First-principles data

At the r²SCAN+rVV10 level, Sn-alloyed polar Pca2₁ Hf0.5Zr0.5O2 with Sn on 6.25% of cation sites (one Hf15Zr15Sn2O64 quasi-random supercell as a single-domain (111) film, equibiaxial strain of +2%, Voigt axes set with 1 on the long axis and 3 on the polarization vector counted from the fluorite structure) (remark: not checked against measurements) shows an effective d33 of a film clamped by its substrate, along the film normal of -2.10 pm/V.